Simulation summary

HSE03 predicts that Zr2WSi2 [P4/mbm] has a density of states N(E) averaged over approximately E_F ± 0.4 eV of 0.296 states/eV per atom and a highest phonon frequency at q = 0 for the cell used in the calculation of 451.8 cm⁻¹. DFT (PBEsol) predicts that a neutral Mg vacancy in MgPt6Bi [P4/mmm] (32-atom cell) has a density of states N(E) averaged over approximately E_F ± 0.4 eV of 0.585 states/eV per atom.